{"compound": "LaPd2GeSb", "space_group": "P4/nmm", "method": "LDA", "density of states within about 0.2 eV of the Fermi level [states/eV per atom]": 0.422}
{"compound": "intermetallic TiPd2Sn", "space_group": "I4/mmm", "method": "HSE06", "density of states within about 0.2 eV of the Fermi level [states/eV per atom]": 0.374, "mean Fermi velocity [10⁵ m/s]": 3.942}
{"compound": "intermetallic V5Mo(010) slab", "space_group": "C2/m", "system": "8.5 Å film", "method": "r2SCAN", "density of states within about 0.2 eV of the Fermi level [states/eV per atom]": 1.262}
{"compound": "intermetallic Nb2Cu", "system": "slab model of the (001) surface, about 9 Å thick, with Cr for the outermost Nb", "method": "PBEsol", "density of states within about 0.2 eV of the Fermi level [states/eV per atom]": 0.981, "spin polarisation near the Fermi level [%]": -23.97, "largest spin moment on one atom [μB]": 2.121}
{"compound": "intermetallic Pd2Au4In3(001) slab", "space_group": "C2/c", "system": "10.2 Å film", "method": "HSE06", "density of states within about 0.2 eV of the Fermi level [states/eV per atom]": 0.234}
{"compound": "intermetallic Sc4Co2Cu(0001) slab", "space_group": "R-3m", "system": "7.0 Å film", "method": "r2SCAN", "density of states within about 0.2 eV of the Fermi level [states/eV per atom]": 0.921}
{"compound": "intermetallic ZrRuNiIn(110) slab", "space_group": "F-43m", "system": "4.5 Å film", "method": "PBEsol", "density of states within about 0.2 eV of the Fermi level [states/eV per atom]": 0.559}
{"compound": "SrScSn", "space_group": "P4/nmm", "system": "(100) surface, 11.9 Å film", "method": "WC", "density of states within about 0.2 eV of the Fermi level [states/eV per atom]": 1.456}
{"compound": "ordered InP0.25Sb0.75", "space_group": "R3m", "method": "SG4", "density of states within about 0.2 eV of the Fermi level [states/eV per atom]": 0.051}
{"compound": "intermetallic Fe5Pt3PdNi(110) slab", "space_group": "P4mm", "system": "7.5 Å film", "method": "r2SCAN", "density of states within about 0.2 eV of the Fermi level [states/eV per atom]": 0.764, "spin polarisation near the Fermi level [%]": -62.27, "largest spin moment on one atom [μB]": 3.471}
{"compound": "intermetallic Pd3Cu(0001) slab", "space_group": "P63/mmc", "system": "8.9 Å film", "method": "PBEsol+SOC", "density of states within about 0.2 eV of the Fermi level [states/eV per atom]": 1.257}
{"compound": "HfPtPd2", "system": "(100) film, about 10 Å thick ({110} on the underlying tetragonal axes), with Cu for the outermost Pd", "method": "r2SCAN", "density of states within about 0.2 eV of the Fermi level [states/eV per atom]": 0.510}
{"compound": "La5AgIn4", "space_group": "P4/mmm", "system": "(110) surface, 10.4 Å film", "method": "HSE12", "density of states within about 0.2 eV of the Fermi level [states/eV per atom]": 0.554}
{"compound": "intermetallic Ti2Ag", "space_group": "I4/mmm", "method": "HISS", "density of states within about 0.2 eV of the Fermi level [states/eV per atom]": 0.349, "mean Fermi velocity [10⁵ m/s]": 5.676}
{"compound": "yttrium rhodium silicide Y2RhSi2", "system": "slab model of the (100) surface, about 13 Å thick (on the ordered crystal's own axes), with Sc for the outermost Y", "method": "PBEsol", "density of states within about 0.2 eV of the Fermi level [states/eV per atom]": 0.684}
{"compound": "HfSb2", "space_group": "I4/mcm", "method": "LDA", "density of states within about 0.2 eV of the Fermi level [states/eV per atom]": 0.245}
{"compound": "niobium germanide Nb5Ge", "space_group": "Cmmm", "system": "(010) facet, 6.8 Å film", "method": "vdW-DF3-opt1", "density of states within about 0.2 eV of the Fermi level [states/eV per atom]": 1.151}
{"compound": "intermetallic VRh2Pt(100) slab", "space_group": "Ama2", "system": "6.5 Å film", "method": "HISS", "density of states within about 0.2 eV of the Fermi level [states/eV per atom]": 0.680}
{"compound": "intermetallic RuPt(110) slab", "space_group": "P4/nmm", "system": "3.8 Å film", "method": "r2SCAN", "density of states within about 0.2 eV of the Fermi level [states/eV per atom]": 1.386}
{"compound": "intermetallic Ca3Pd2Au(110) slab", "space_group": "P4/mmm", "system": "4.9 Å film", "method": "PBEsol", "density of states within about 0.2 eV of the Fermi level [states/eV per atom]": 0.411}
{"compound": "zirconium iridium phosphide ZrIrP", "space_group": "P-62m", "method": "r2SCAN", "density of states within about 0.2 eV of the Fermi level [states/eV per atom]": 0.661}
{"compound": "yttrium copper oxide Y2CuO4", "space_group": "Cmce", "system": "(110) facet, 7.4 Å film", "method": "PBEsol", "density of states within about 0.2 eV of the Fermi level [states/eV per atom]": 0.237}
{"compound": "Y6SbTe3S2(010) slab", "space_group": "C2/m", "system": "12.3 Å film", "method": "HISS", "density of states within about 0.2 eV of the Fermi level [states/eV per atom]": 0.418}
{"compound": "ZrIn3", "space_group": "I4/mmm", "system": "(100) surface, 4.2 Å film", "method": "LDA", "density of states within about 0.2 eV of the Fermi level [states/eV per atom]": 0.984}